monoclinic I$_{6}$In$_{6}$Pb$_{11}$SnTe$_{12}$ in #8 | r2SCAN+rVV10 | calculated electronic band gap of an unsupported layer: 1.03 eV
rhombohedral Cl$_{6}$Li$_{2}$V in #148, orbitals: Cl Li V | r2SCAN+rVV10 | calculated electronic band gap of an unsupported layer: 0.56 eV
rhombohedral As$_{4}$CaGeNaSn$_{3}$ in #160 | r2SCAN+rVV10 | calculated electronic band gap of an unsupported layer: 0.00 eV